According to r²SCAN, Co4Cu3 in I4/mmm (same cell size and shape as Co4Pt3) has a bulk elastic modulus of 82 GPa.